DFT results

An O atom (bonded to 1 In, 1 Ga and 1 Zn; 3.20 Å from the defect) at interstitial H (charge -1; as H on metal; nearest metals Zn at 1.7 Å, In at 1.9 Å, Zn at 2.6 Å, Zn at 3.4 Å and Ga at 3.4 Å) in a-InGaZnO4 was studied in LAK on r2SCAN geometries (remark: such values missed their lab check; a learned potential made the glass; usually not the lowest form at this charge), where its C_Q (e²qQ/h) of ¹⁷O equals 5.59 MHz.